BLYP run on (010)-oriented ordered Zr0.5Ti0.5Si surface (P21/m, #11), film 3.7 angstroms in thickness finished: density of electronic states g(E) within roughly 0.2 eV on either side of the Fermi level = 0.739 states/eV per atom
PBE run on TiCrH (Amm2), (010) surface, 4.8 Å film (remark: doubtful) finished: density of electronic states g(E) within roughly 0.2 eV on either side of the Fermi level = 0.918 states/eV per atom
LDA run on Ti2SiGe (C2/m), (100) surface, 8.7 Å film finished: density of electronic states g(E) within roughly 0.2 eV on either side of the Fermi level = 0.722 states/eV per atom
PBE run on HfZr2N3 (Immm, #71) finished: density of electronic states g(E) within roughly 0.2 eV on either side of the Fermi level = 0.312 states/eV per atom
revPBE run on MnP-type NiSi (Pnma), (001) surface, 8.3 Å film finished: density of electronic states g(E) within roughly 0.2 eV on either side of the Fermi level = 0.478 states/eV per atom
r2SCAN run on Fe2Co, (010) slab, film thickness ~8 Å, {110}-oriented with respect to the parent cubic axes, Mn in place of the outermost Fe finished: density of electronic states g(E) within roughly 0.2 eV on either side of the Fermi level = 0.716 states/eV per atom, electron spin polarization in an energy window around EF = -56.45 %, largest on-site spin moment = 3.496 Bohr magnetons
rev-vdW-DF2 run on (10-10)-oriented ordered Sn0.5Ge0.5 surface (P-3m1, #164), film thickness: 11.1 Å, termination: H (remark: doubtful) finished: density of electronic states g(E) within roughly 0.2 eV on either side of the Fermi level = 0.048 states/eV per atom
PBE run on L12 Ni3Fe (Pm-3m), (111) surface, 10.2 Å film finished: density of electronic states g(E) within roughly 0.2 eV on either side of the Fermi level = 0.862 states/eV per atom, electron spin polarization in an energy window around EF = -63.06 %, largest on-site spin moment = 2.978 Bohr magnetons
r2SCAN run on (11-20)-oriented AlB2-type ZrB2 surface, film 4.7 angstroms in thickness (remark: doubtful: the k-mesh, or the interpolation on it, may be too coarse) finished: density of electronic states g(E) within roughly 0.2 eV on either side of the Fermi level = 0.316 states/eV per atom
PBE run on (110)-oriented B2 VMn surface, film 8.0 angstroms in thickness (remark: doubtful) finished: density of electronic states g(E) within roughly 0.2 eV on either side of the Fermi level = 1.022 states/eV per atom
PBE run on (111)-oriented Fe surface (Fm-3m, #225), film 9.8 angstroms in thickness (remark: doubtful) finished: density of electronic states g(E) within roughly 0.2 eV on either side of the Fermi level = 1.528 states/eV per atom, electron spin polarization in an energy window around EF = 15.62 %, largest on-site spin moment = 1.200 Bohr magnetons
PBE run on (100)-oriented RuO2 surface (P42/mnm, #136), film 4.5 angstroms in thickness finished: density of electronic states g(E) within roughly 0.2 eV on either side of the Fermi level = 0.903 states/eV per atom
vdW-DF run on (001)-oriented TiN surface, film 8.4 angstroms in thickness finished: density of electronic states g(E) within roughly 0.2 eV on either side of the Fermi level = 0.525 states/eV per atom
PBE run on Ta2Ga3, (100) film, about 10 Å thick ({310} on the underlying cubic axes) finished: density of electronic states g(E) within roughly 0.2 eV on either side of the Fermi level = 0.574 states/eV per atom
rev-vdW-DF2 run on TiVSi4 (P2/c), (010) surface, 16.9 Å film finished: density of electronic states g(E) within roughly 0.2 eV on either side of the Fermi level = 0.643 states/eV per atom
LDA run on (11-20)-oriented Ti2Sn surface (P63/mmc, #194), film 4.7 angstroms in thickness finished: density of electronic states g(E) within roughly 0.2 eV on either side of the Fermi level = 1.308 states/eV per atom